{"compound": "2H-molybdenum diselenide", "space_group": "P6₃/mmc, no. 194", "system": "tin incorporated on the molybdenum sublattice (Sn_Mo), sublattice concentration 1/8", "method": "r2SCAN meta-GGA", "net spin magnetic moment per cell [μ_B]": 1.988, "maximum local spin moment [μ_B]": 0.501}
{"compound": "orthorhombic strontium stannate", "space_group": "Cmcm, no. 63", "system": "(1 1 0) surface, film 12.2 angstroms in thickness", "method": "AM05", "electron affinity (EA) [eV]": 2.49}
{"compound": "hexagonal Pt₂Sn₃", "space_group": "P6₃/mmc, no. 194", "system": "ruthenium incorporated on the tin sublattice (Ru_Sn) (10-fold site), 16.7% Ru-doped", "method": "r2SCAN meta-GGA", "DOS within ~0.4 eV of EF [states/eV per atom]": 0.574}
{"compound": "rhombohedral SrNiF₆", "space_group": "R3̄m, no. 166", "system": "(112̄0) surface, film 3.6 angstroms in thickness", "method": "r2SCAN+rVV10", "specific surface energy [J/m^2]": 0.42}
{"compound": "monoclinic SrY₄Se₅", "space_group": "C2/m, no. 12", "system": "(1 1 0) surface, film 7.7 angstroms in thickness", "method": "DFT (PBEsol)", "DOS within ~0.2 eV of EF [states/eV per atom]": 0.646}
{"compound": "hexagonal Hf₃Zr₂Ge₃", "space_group": "P6₃/mcm, no. 193", "system": "arsenic incorporated on the germanium sublattice (As_Ge), sublattice concentration 1/12", "method": "r2SCAN meta-GGA", "DOS within ~0.4 eV of EF [states/eV per atom]": 0.483}
{"compound": "orthorhombic SbN₂F₅", "space_group": "Immm, no. 71", "system": "carbon incorporated on the nitrogen sublattice (C_N), sublattice concentration 1/8", "method": "r2SCAN+D3(BJ)", "remark": "doubtful: two programs disagree under rVV10", "maximum local spin moment [μ_B]": 0.291}
{"compound": "Zr2Ag3", "space_group": "P4/nmm", "method": "PET-OMat-S (machine-learned potential)", "remark": "without LO-TO splitting", "highest Γ-point phonon frequency [cm^-1]": 214}
{"compound": "cubic MgZrZn₂", "space_group": "Fm3̄m, no. 225", "system": "(1 1 0) surface, film 16.1 angstroms in thickness", "method": "DFT (PBEsol)", "E_vac − EF [eV]": 4.32}
{"compound": "γ-LiFeO2", "space_group": "I41/amd", "method": "MACE-MPA-0 (machine-learned potential)", "atomic volume [Å^3/atom]": 9.6}
{"compound": "monoclinic Pt₂SnSb₃", "space_group": "Pm, no. 6", "system": "neutral platinum vacancy (V_Pt) (next to 4 Sb and 2 Sn), simulation box of 24 atoms", "method": "DFT (PBEsol)", "DOS within ~0.4 eV of EF [states/eV per atom]": 0.370}
{"compound": "monoclinic In₂TiF₆", "space_group": "C2/m, no. 12", "system": "sulfur incorporated on the fluorine sublattice (S_F) (site 1 of 2), sublattice concentration 1/18", "method": "vdW-DF-C09", "remark": "doubtful: it includes the strain energy of another functional's geometry", "ΔE_sub [eV]": 4.26}
{"compound": "tetragonal NpPd₂Si₂", "space_group": "I4/mmm, no. 139", "method": "DFT (PBEsol)", "remark": "not the ground state", "DOS within ~0.2 eV of EF [states/eV per atom]": 1.829, "spin polarization ratio near the Fermi energy [%]": 61.58, "maximum local spin moment [μ_B]": 3.411}
{"compound": "β-NiMn", "system": "arsenic incorporated on the nickel sublattice (As_Ni), sublattice concentration 1/16", "method": "rev-vdW-DF2", "DOS within ~0.4 eV of EF [states/eV per atom]": 0.909, "spin polarization ratio near the Fermi energy [%]": -40.99, "net spin magnetic moment per cell [μ_B]": 64.96, "maximum local spin moment [μ_B]": 3.322}
{"compound": "tetragonal Ga₂S₂Te", "space_group": "I4₁md, no. 109", "system": "selenium incorporated on the sulfur sublattice (Se_S), sublattice concentration 1/12", "method": "HSE06 hybrid DFT", "calculated maximum gap around the Fermi energy [eV]": 3.010, "calculated occupied-unoccupied gap [eV]": 3.010}
{"compound": "MnAl2", "space_group": "Fddd", "method": "DFT (PBEsol)", "atomic volume [Å^3/atom]": 13.1}